We ran HSE06 on Gd2OS2 in P2_1/c, No. 14 and found that its calculated electronic band gap is 3.46 eV.
When ScAuIn in P6_3/mmc, No. 194 is calculated with r²SCAN, the principal EFG component Vzz at the Sc site is 1.03 ×10²¹ V/m², the ηQ(Sc) is 0.00, the abs(CQ) for Sc is 5.46 MHz, the highest ν_NQR(Sc) is 1.17 MHz, the principal EFG component Vzz at the In site is 3.57 ×10²¹ V/m² and the ηQ(In) is 0.00.